DFT results

Sb_{Mg} in MgLaNO (space group Pca2_1) (1 in every 8 substituted) was studied in r2SCAN meta-GGA, where its lattice constant a equals 5.673 Å, its lattice constant b equals 8.234 Å, its lattice constant c equals 5.444 Å, its mean distance from the doped site to its 4 nearest neighbours equals 2.298 Å and its change in volume per atom equals 1.137 %. FeAlGe (space group P42/mmc) was studied in r²SCAN+rVV10, where its density of states within about 0.4 eV of the Fermi level equals 0.600 states/eV per atom. Ru2IrRhCo5Pt (space group Cm) was studied in TM (remark: doubtful: it includes the strain energy of another functional's geometry), where its formation energy equals 0.12 eV per atom. Within vdW-DF-C09, the (11-20) surface of Ir2RhCo3 (space group P3m1) (6.6 Å film) (remark: doubtful: it includes the strain energy of another functional's geometry) is found to have a surface energy of 3.27 J/m². Nb substituting for Cr in CrFeAs (space group P-62m) (1 in 9) was studied in MACE-MPA-0 (machine-learned potential) (remark: not the ground state), where its substitution energy equals -0.98 eV. Mg2TiGeN4 (space group Pmn21) was studied in revTPSS, where its electron effective mass equals 1.24 electron masses. Within DFT-LDA, TiMoAl4 (space group I-4m2) is found to have a density of states within about 0.4 eV of the Fermi level of 0.648 states/eV per atom. Within DFT (PBEsol), Hf substituting for Sn in Cu2ZnSnSe4 (space group I-42m) (1 in 5) is found to have a calculated gap between filled and empty levels of 0.000 eV. The (001) surface of Fe3Ni2 (space group Pmna) (t_film = 11.3 Å) was studied in DFT-LDA, where its magnetic moment equals 1.86 μB per atom. The (100) surface of CsCuSe (space group Cmcm) (t_film = 8.2 Å) was studied in HISS+SOC, where its ionization energy equals 3.80 eV. Within r²SCAN+rVV10, Sc2LiGa2 (space group P4/mbm) is found to have a density of states within about 0.4 eV of the Fermi level of 0.676 states/eV per atom. Within DFT (PBEsol), a (100)-oriented film of ScCoC2 (thickness ~12 Å, Fe replacing the outermost Co atoms) is found to have a density of states within about 0.2 eV of the Fermi level of 0.322 states/eV per atom, a spin polarisation near the Fermi level of -25.64 % and a largest spin moment on one atom of 1.153 μB. Within DFT (PBEsol), ordered Mg0.5Zn0.5Se (space group Cm) is found to have a mean electronic relative permittivity of 5.909 and a long-wavelength refractive index (mean over directions) of 2.431. Within r2SCAN meta-GGA, TiPt5 (space group P2/m) is found to have a density of states within about 0.4 eV of the Fermi level of 0.771 states/eV per atom. The (100) surface of AgIn2PSe2 (space group I-4m2) (8.4 Å film) was studied in MS1, where its ionization energy equals 4.53 eV. The (100) surface of TlHBr2 (space group I4/mcm) (t_film = 14.7 Å) was studied in DFT (PBEsol), where its electron affinity equals 3.66 eV. Fe_{Ru} in CaMgRuH6 (space group F-43m) (1 in every 4 substituted) was studied in HSE06 hybrid DFT, where its lattice constant a equals 6.841 Å, its mean distance from the doped site to its 6 nearest neighbours equals 1.590 Å and its change in volume per atom equals -2.240 %. Ti3Te5 (space group P-1) was studied in r2SCAN meta-GGA, where its lattice constant a equals 6.737 Å, its lattice constant b equals 7.546 Å and its lattice constant c equals 9.317 Å. Within DD-RSH-CAM, Mg substituting for Li in LiNb3O8 (space group Cm) (1 in 4) (remark: doubtful) is found to have a net spin moment of the cell of 0.000 μB and a largest spin moment on one atom of 0.108 μB. V_{Zn} (q = 0) (9-fold site) in Zr2Zn3 (space group P4/mbm) (30-atom supercell, Zr-rich conditions) was studied in vdW-DF2 (remark: doubtful: it includes the strain energy of another functional's geometry), where its formation energy equals 0.61 eV. Within AM05, Sb_{Ag} (site 1 of 2) in 4H-Ag (space group P6_3/mmc) (1 in every 36 substituted) (remark: doubtful: it includes the strain energy of another functional's geometry) is found to have a substitution energy of -0.14 eV. Within BEEF-vdW, Ta_{Hf} in ordered Mg0.5Zn0.5Hf0.5Zr0.5 (space group P4mm) (1 in every 8 substituted) (remark: doubtful: it includes the strain energy of another functional's geometry) is found to have a substitution energy of 0.57 eV. The (100) surface of BaBiS2F (space group P4/nmm) (t_film = 4.2 Å) was studied in HISS+SOC, where its electron affinity equals 4.29 eV. Within r2SCAN meta-GGA, MnCo4Ni8 (space group C2/m) is found to have a formation energy of -0.03 eV per atom.